Simulation summary

Q: What does binary-encounter-Bethe (BEB) theory on G0W0 levels//ωB97X-D3(BJ) give for gaseous Fe(C2Me2)(CO)4 (name: (2-butyne)tetracarbonyliron) (remark: not checked against measurements)?
A: The maximum total electron-impact ionization cross section is 26.3 Å² and the peak position of the electron-impact ionization cross section is 89 eV.

Q: What does rev-vdW-DF2//r2SCAN+rVV10 give for rearranged bare-surface C54-TiSi₂(001) with 7.7 N atoms per nm² adsorbed (in-plane supercell area: 1.57 nm2) (remark: a rebuilt layer, which a real surface needn't reach)?
A: The Φ is 4.83 eV and the work-function difference, modified minus unmodified surface is 0.25 eV.

Q: What does HSE give for amorphous indium tungsten oxide (In:W = 5:1 in atomic ratio) with interstitial hydrogen (mean of 10 sites each with 2 In neighbours, EF = E_CBM, ½H₂ reference) (remark: a learned potential made the glass; not checked against measurements; single trapped electrons weren't searched, and may be lower in hybrids)?
A: The defect formation energy for q = -1, with only the hydride counted at q = -1 is 0.84 eV.

Q: What does GGA-PBEsol give for interstitial Pt in beta-Si3N4 in P63/m (neutral)?
A: The on-site spring constant k_min of platinum in the most compliant direction is 4.9 eV/Å², the on-site force constant of Pt along the intermediate principal axis is 5.8 eV/Å² and the largest eigenvalue of the on-site force-constant matrix of Pt is 5.8 eV/Å².

Q: What does r2SCAN ΔSCF on r2SCAN+rVV10 geometries give for a surface Ni atom (bonded to 4 Si, and to Zr of the adsorbate; level with the adsorbate-free surface's top heavy atom) beside intact adsorbed ZrCp(NMe2)3 on bare NiSi(010), in the setting Pnma, whose b is the shortest axis (coverage 0.44 per nm²) (remark: its lab check passed, but had no case like this; the thin slab distorts; the surface is metastable, as it has a lower form; partly dissociated, with a bond stretched by over 18%; its calibration, in a metal, may not carry over)?
A: The BE(Ni 2p3/2) relative to the Fermi edge with single-line experimental calibration is 852.98 eV.

Task: estimate the r2SCAN with semicore states result for an In atom (bonded to 5 O at 2.06 to 2.25 Å) in amorphous InGaO_x (In/Ga = 2/1) (pristine, quenched model 8) (remark: such values missed their lab check, which had only other elements; a learned potential made the glass).
Answer: ¹¹⁵In quadrupolar coupling constant C_Q 240 MHz

Q: What does CCSD(T)//ωB97X-D3(BJ) give for the gas-phase dissociative electron attachment e⁻ + Ti(vinyl)4 → Ti(vinyl)3 + C2H3⁻ (remark: not checked against measurements)?
A: The thermodynamic threshold energy at 0 K is 2.09 eV.

Task: estimate the PBE0-D3(BJ)//ωB97X-D3(BJ) result for the gas-phase dissociation NbCl5(OMe2) → NbCl4(OMe2) + Cl (remark: not checked against measurements).
Answer: bond dissociation energy at 0 K 2.84 eV

Q: What does r²SCAN give for substitutional Mo on the Si site at the C core of the basal 90° Shockley partial dislocation in hexagonal SiC in P6₃mc (4H polytype, Burgers vector 1/3⟨1-100⟩, line along ⟨11-20⟩, glide plane (0001), core structure: glide set, with the double-period reconstruction, one defect per 12.3 Å of line) (remark: this method missed its lab check in Si; an electronic state is unsure)?
A: The binding energy to the dislocation (positive = attractive) at a Fermi level 0.48 eV above the VBM is 1.33 eV and the binding energy to the dislocation (positive = attractive) at a Fermi level 2.4 eV above the VBM is 2.55 eV.

Task: estimate the LDA result for tin-doped ZrO₂ in the polar Pca2_1 phase, Sn on 6.25% of cation sites ((001) thin film under 0% epitaxial strain, equal biaxial, one Zr₃₀Sn₂O₆₄ SQS supercell, single-domain, Cartesian 1 along the longest lattice vector of the polar cell, 3 along +P with fluorite as the zero of polarization) (remark: not checked against measurements).
Answer: C11 379 GPa, C22 388 GPa, C33 369 GPa, C23 129 GPa, C13 115 GPa and C12 155 GPa

Task: estimate the r²SCAN result for an O atom (bonded to 1 In and 3 Zn; 3.32 Å from the defect) at an O vacancy (charge +2; the missing O was bonded to 2 In and 2 Zn; nearest metals In at 2.1 Å, In at 2.2 Å, Zn at 2.4 Å, Zn at 2.7 Å and Zn at 3.3 Å) in amorphous InZnO_x (In/Zn = 1/1) (remark: not checked against measurements; a learned potential made the glass; without the cell's charged background, about 0.2 eV higher per unit of positive charge; with the core hole its sign may differ).
Answer: initial-state chemical shift of the O 1s binding energy from its mean in the defect-free film 0.15 eV and initial-state O 1s core-level shift (CLS) from the same atom's binding energy in the pristine structure -0.18 eV

Q: What does r²SCAN give for a Zn atom (neighbours O at 1.90, 1.97, 2.01 and 2.15 Å; nearest metal Zn at 2.70 Å; 2.72 Å from the defect) at an O vacancy (charge +2; the missing O was bonded to 4 Zn; nearest metals Zn at 1.7 Å, Zn at 2.4 Å, Zn at 2.7 Å, Zn at 2.9 Å and In at 3.1 Å) in amorphous In-Zn oxide (In:Zn = 1:5) (remark: not checked against measurements; a learned potential made the glass; includes a lasting rearrangement of the glass; without the cell's charged background, about 0.2 eV higher per unit of positive charge; with the core hole its sign may differ)?
A: The initial-state chemical shift of the Zn 1s binding energy from its mean in the defect-free film is 0.76 eV and the initial-state Zn 1s core-level shift (CLS) from the same atom's binding energy in the pristine structure is 0.69 eV.

Q: What does r2SCAN on HSE06 geometries give for the Sc_Hf–Ta_Hf complex in polar orthorhombic HfO₂ in Pca2₁ (charge -1, spin 1/2, about C1 symmetry, nucleus: O with 1 Ta at 2.04 Å and 2 Hf at 2.11 to 2.14 Å, 2.04 Å from the atom with the most spin) (remark: the electron may be partly the host's own)?
A: The ¹⁷O quadrupolar coupling constant CQ is 2.49 MHz and the atomic spin population (Voronoi partitioning) is 0.044 electrons.

Q: What does r2SCAN+rVV10 give for an unsupported 6-cation-layer (100) slab cleaved from ferroelectric o-ZrO₂ (Pca21) (polar axis c, 1×2 cell, bare, doped with 1 N for O and 1 F for O per 51 Å² cell, dopants in the middle layers) (remark: not checked against measurements; the doped film is only metastable)?
A: The solution energy of N taking up HF and NH₃ and giving off H₂O is 1.911 eV per N and the doping-induced change in vacuum-level offset (absolute value) is 0.14 eV.

Q: What does HSE06 on r2SCAN geometries give for an extra Ir atom in amorphous sp²-bonded BN (EF − E_VBM = Eg/2) (remark: not checked against measurements; the glass is a bond-switching model; no lower charge was tried; the guest binds to a flaw of the glass in some cells)?
A: The energetically favoured charge state is 0.00 e.

Task: estimate the HISS + one-dimensional multiphonon theory with HSE06 coupling result for Au_In in bixbyite In₂O₃ in Ia-3 (6-fold O-coordinated In site, mean distance 2.18 Å, total magnetic moment 1 μB for q = +1 and 0 μB for q = 0, metastable configuration for q = 0) (remark: one charge is never the lowest (negative U); other routes probably dominate; such values missed their lab check badly, and real capture can be far faster).
Answer: electron-capture cross section of the +1 charge state at room temperature, direct multiphonon process 2.5e-15 cm²

Q: What does r²SCAN give for self-trapped holes (a peroxide at charge +2) in amorphous In-Zn oxide (In:Zn = 5:1) (on atoms within a few Å of an O site at the top of the valence band, originally bonded to Zn at 1.94 Å, In at 2.08 Å, In at 2.11 Å, Zn at 2.18 Å) (remark: a learned potential made the glass; not checked against measurements, and a related check on crystals missed; one site in one model)?
A: The (0/2+) CTL below the CBM is 0.34 eV and the (0/2+) CTL above the VBM is 0.59 eV.

Q: What does r2SCAN on PBEsol geometries give for randomly placed Zn atoms on Al sites in NiAl in Pm-3m (11.8 per 100 lattice sites, or 24% of the Al sites)?
A: The approximate relative contribution of nickel to the PDOS at EF is 90 %, the approximate relative contribution of aluminum to the PDOS at EF is 6 % and the approximate relative contribution of zinc to the PDOS at EF is 4 %.

Q: What does r²SCAN give for Al-site vanadium in cubic Ga₃AlP₄ in P-43m (atomically ordered alloy)?
A: The Bader charge of the V atom in charge state +1 is 1.37 e, the Bader charge of the V atom in charge state 0 is 1.31 e and the Bader charge of the V atom in charge state -1 is 1.19 e.

Task: estimate the transition-state theory on r2SCAN+rVV10 result for the reaction O-Ni(C5H5)* + NH3 → O-Ni(NH2)* + CpH (co-reactant's ligand exchange; following O-H* + NiCp2 → O-Ni(C5H5)* + CpH; the grafted Ni is bonded to one O of the surface) on low-cristobalite SiO₂(101) with 4.9 single silanol groups per square nanometre (1.63 nm² simulation cell) (remark: this method missed its lab check on barriers; the products lie above the transition state).
Answer: log10 k (s⁻¹) for barrier crossing from the adsorbed state, 400 °C -1.8

Q: What does r2SCAN+rVV10 give for polar orthorhombic (Pca21) HfO2 with Sr on 6.25% of the cation sites and compensating vacancies on 3.12% of the O sites ((111) film at 0% biaxial strain, one quasi-random Hf30Sr2O62 cell, lowest unconstrained path found for polarization reversal in 32 formula units) (remark: not checked against measurements)?
A: The transition-state energy for polarization switching, relative to the initial polar state is 24.3 meV per formula unit.

Task: estimate the HSE06//r2SCAN+rVV10 result for the surface obtained from bare rutile GeO₂(110) by removing 5.6 O per nm² and incorporating 2 Br for every O lost (in-plane supercell area: 1.07 nm2) (remark: a rebuilt layer, which a real surface needn't reach; sensitive to the slab's thickness).
Answer: modification-induced vacuum level shift, measured against the potential deep inside the slab -0.91 eV

Q: What does r2SCAN on r2SCAN+rVV10 geometries give for a surface O atom (bonded to H and In, and to Zn of the adsorbate; donating an H bond to O; 2.1 Å below the adsorbate-free surface's top heavy atom) beside the adsorbed product of the step O-H* + O-ZnEt* → (O)2Zn* + C2H6 (earlier: ZnEt2 binds at O-H and loses Et as C2H6) on OH-terminated amorphous InGaZnO₄ (6.9 OH nm⁻²) (surface coverage 0.86 nm⁻²) (remark: one small patch, and a learned potential made the glass; the surface is metastable, as it has a lower form; the product may have lower forms)?
A: The Q_Bader of O (ground state) is -1.32 e and the q_Bader(O) with the core hole (hole charge included) is -0.92 e.

Q: What does RPBE ΔSCF on r2SCAN+rVV10 geometries give for a C atom (in C2H5N; bonded to 2 H and N, and to Ir of the surface) of the adsorbed product of the step NMe2* → MeN=CH2* + H* (earlier: NMe2 is adsorbed alone) on clean Ir(111) (surface coverage 0.98 nm⁻²) (remark: not checked against measurements; the product may have lower forms)?
A: The core-level C 1s binding-energy shift (relative to C bonded to 3 H and N in gaseous HNMe2, after adding the adsorbate-free surface's work function) is -1.92 eV.